Calculated properties

Formula & Space group & Case & Method & Remark & ΔHf (EF = E_VBM + Eg/2) [eV] \\
\hline
neodymium hydroxysulfate & P21/c, no. 14 & N_O center, Wyckoff position 4e (0.2, 0.07, 0.95), at the chemical potential limit most favorable to the defect & r²SCAN with HSE06 band edges & - & 2.57 \\
ordered ZnSe0.75S0.25 & P-43m, no. 215 & Se_i center, growth conditions most conducive to defect formation & r²SCAN with HSE06 band edges & - & 2.43 \\
ZnP4 & P41212 & S on P's site, site 8b at 0.01 0.9 0.13, in the growth that favours it most & r²SCAN with HSE06 band edges & - & 1.06 \\
Sr2GaTaO6 & I4/m & Ta vacancy, in the growth that favours it most & r²SCAN with HSE06 band edges & - & 1.77 \\
ScTaO4 & Pnc2 & interstitial O, in the growth that favours it most & r²SCAN with HSE06 band edges & further charges may be stable & 2.77 \\
BeZnGe2N4 & I-4, no. 82 & Al_Be center, in equilibrium with the host's decomposition products & r²SCAN with HSE06 band edges & - & 0.13 \\
InTaP2O12S & Cc, no. 9 & Ti_Ta center, growth conditions most conducive to defect formation & r²SCAN with HSE06 band edges & further charges may be stable & 0.09 \\
ordered In0.25Ga0.75N & P3m1, no. 156 & V_Ga center, 1b site at (1/3, 2/3, 0.26), chemical potentials set by the host's decomposition phases & r²SCAN with HSE06 band edges & - & 5.78 \\
AlScLa2O6 & P21/c, no. 14 & V_O center, Wyckoff position 4e (0.19, 0.01, 0.26), at the chemical potential limit most favorable to the defect & r²SCAN with HSE06 band edges & - & -0.24 \\
vanadium oxytrifluoride & P21/c, no. 14 & F_i center, in equilibrium with the host's decomposition products & r²SCAN+rVV10 with HSE06 band edges & - & 2.97 \\
As2O5 & P212121 & S on O's site, site 4a at 0.21 0.22 0.25, in equilibrium with the phases into which the crystal would decompose & r²SCAN with HSE06 band edges & - & 3.84 \\
MgScGaO4 & Imma & N on O's site, site 8i at 0.24 0.25 0.0, in the growth that favours it most & r²SCAN with HSE06 band edges & - & 2.81 \\
2H-tungsten diselenide & - & H_Se center, growth conditions most conducive to defect formation & r²SCAN+rVV10 with HSE06 band edges & - & 2.56 \\
Ba3Zr2O7 & I4/mmm & O vacancy, site 2b at 0 0 0.5, in the growth that favours it most & r²SCAN with HSE06 band edges & further charges may be stable & -1.90 \\
CsErCdTe3 & Cmcm & Cd on Cs's site, in the growth that favours it most & r²SCAN+rVV10 with HSE06 band edges & - & 1.25 \\
ordered CdTe0.5Se0.5 & P-4m2, no. 115 & Eu_Cd center, growth conditions most conducive to defect formation & r²SCAN+rVV10 with HSE06 band edges & - & 1.28 \\